Task: estimate the HSE result for Pd2SiGeS6 [Cm] (remark: doubtful: it includes the strain energy of another functional's geometry).
Answer: PdGeS3–PdSiS3 mixing energy (C2/m endmembers as reference) 0.786 meV/atom